the gas-phase ligand exchange Hf(CH3)3Cl + Al(CH3)3 → Hf(CH3)4 + Al(CH3)2Cl; ωB97M-V//ωB97X-D3(BJ) (remark: not checked against measurements); ΔH_rxn at 298 K: 42.4 kJ mol⁻¹; ΔGr at 1 bar and 100 °C: 43.3 kJ mol⁻¹; ΔGr at 1 bar and 200 °C: 43.2 kJ mol⁻¹; ΔGr at 1 bar and 300 °C: 43.0 kJ mol⁻¹; ΔGr at 1 bar and 400 °C: 42.7 kJ mol⁻¹
hydroxylated α-Al₂O₃(0001) surface with 15.3 bridging OH groups per nm², Ti atom (bonded to 4 O, and to O of the surface) of intact adsorbed Ti(OEt)4, coverage = 0.73/nm2; r²SCAN ΔSCF on r²SCAN+rVV10 geometries (remark: not checked against measurements; less sure for a transition metal in a compound); initial-state part of the Ti 2p3/2 shift (relative to Ti bonded to 4 O in gaseous Ti(OEt)4): 0.73 eV
Ga₂O₃ in the amorphous phase, Ga atom (bonded to 4 O; to 5 O without the defect; 2.10 Å from the defect) at an O vacancy (charge +2; the missing O was bonded to 3 Ga; nearest metals Ga at 1.7 Å, Ga at 2.1 Å, Ga at 2.8 Å, Ga at 3.1 Å and Ga at 3.6 Å); r2SCAN meta-GGA (remark: such values missed their lab check; a learned potential made the glass; includes a lasting rearrangement of the glass); ⁷¹Ga quadrupole coupling C_Q (eQV_zz/h): -12.9 MHz; electric-field-gradient (EFG) asymmetry η: 0.41
amorphous indium gallium zinc oxide with an atomic ratio of In:Ga:Zn = 3:1:1, In atom (neighbours O at 2.10, 2.15, 2.16, 2.20, 2.25 and 2.32 Å; nearest metal In at 3.14 Å; 4.61 Å from the defect) at an O vacancy holding one H (charge 0; as H on metal; the missing O was bonded to 1 In and 3 Zn; nearest metals Zn at 2.0 Å, Zn at 2.0 Å, In at 2.2 Å, Zn at 2.8 Å and In at 3.0 Å); LAK on r²SCAN geometries (remark: a learned potential made the glass; it may ionize in a larger cell; this form is never the stable one in HSE06); atomic s spin population ρs in the PAW sphere: 0.003 electrons; p-orbital spin population in the atom's PAW sphere: 0.002 electrons; net spin of d character in the atom's projector augmented-wave sphere: 0.002 electrons
tetragonal intermetallic Al₃Zr (I4/mmm, tetragonal), free-standing 0.96 nm diameter [110] nanowire, D0_23, 24-atom axial repeat (Al₁₈Zr₆); r2SCAN meta-GGA (remark: magnetic here, unlike the bulk, perhaps spuriously); average change in bond distances from the unrelaxed bulk cut to the optimized geometry: -1.1 %; largest center-to-center distance between atoms across the nanowire: 8.4 Å
reaction Si2H6* + Cl* → SiH3SiH2* + HCl* on Ru/Si-terminated CsCl-type RuSi(110) precovered with 7.2 Cl per nm², surface cell area 0.97 nm²; harmonic transition-state theory on rev-vdW-DF2 (remark: this method missed its lab check on clean surfaces' barriers; the surface itself rearranges; the layer rearranges into a higher form than its reference, and a lower one may exist; the barrier may be far too high, as the path may not begin at the reactant's lowest pose); log10 of the forward rate constant in s⁻¹ at 200 °C, per site at unit coverages: -0.9; log10 of the forward rate constant in s⁻¹ at 300 °C, per site at unit coverages: 1.8; log10 of the forward rate constant in s⁻¹ at 400 °C, per site at unit coverages: 3.7
thermal ALD of TiSi2 on Si/Ti-terminated C54-TiSi2(131) (axes a < b < c) from Ti(N(CH3)2)4, then SiCl4, then H2, doses: 10 Pa for 2 s then 100 Pa for 10 s then 100 Pa for 10 s, with 5 s purges; a mean-field microkinetic model on r²SCAN+rVV10//rev-vdW-DF2 (worse than guessing on published processes) (remark: this model missed its lab check; the model has no sink for the precursor's carbon, so any that stays limits growth; saturation is unsure, as dense layers rebuild the surface; no growth of TiSi2, with solid SiC favoured; that may be false, as this functional puts deposition too far uphill); net Si deposition per ALD cycle at 100 °C: 0.00 atoms/nm²; net Ti deposition per ALD cycle at 100 °C: 0.00 atoms/nm²
beta-CSi, Mn substitutional on Si (MnSi), net spin moment: 4 μB for charge -1, 5 μB for charge -2; DD-r²SCAN; E(−/2−) - E_VBM: 2.28 eV; E_CBM - E(−/2−): 0.32 eV
bare monoclinic HfO2(001), Cl atom (bonded to Ta, and to 2 Hf of the surface) of intact adsorbed TaCl5, coverage 0.95 per nm²; r²SCAN ΔSCF on r²SCAN+rVV10 geometries (remark: not checked against measurements; the surface is metastable, as it has a lower form; at best metastable, as a reacted form is lower); Cl 2p3/2 CLS relative to gas-phase TaCl₅ (Cl bonded to Ta, averaged over 5 atoms): -0.87 eV; initial-state part of the Cl 2p3/2 BE shift, referenced to Cl bonded to Ta in gaseous TaCl₅, mean over 5 such atoms: 0.28 eV; chlorine 2p3/2 shift, final-state (screening) part, relative to Cl bonded to Ta in gaseous TaCl₅, averaged over 5 such atoms: -1.15 eV
near-interface V_Si-2H complex at SiO₂ on Si(001), model 2, Si side of interface 1, d = 2.7 Å; HISS (remark: one site in one model; shallow levels aren't counted); single stable charge state over the full range of EF in the Si gap: 0.00 e
cubic intermetallic RhAl (Pm3̄m, cubic), Cd diffusion by exchange with a vacancy, substituting for Rh, as a complex with a vacant Rh site; optB86b-vdW on r²SCAN geometries (remark: not checked against measurements; an upper bound; activation energies built on it missed their lab check); 3D migration barrier: 3.30 eV; maximum saddle-point energy of the dopant-moving jumps, with the lowest dopant–vacancy pair as zero: 1.28 eV
reaction cyclo[CH2CH2CH2CHCHCH]* → chd* + H* on Si-terminated hexagonal MoSi2(10-11), chd: 1,3-cyclohexadiene; rev-vdW-DF2 (remark: this method missed its lab check); forward activation barrier from the adsorbed reactant: 0.92 eV